At the DFT-PBEsol level, Zr8Si in I4/mmm shows a density of states N(E) averaged over approximately EF ± 0.2 eV of 0.964 states/eV per atom.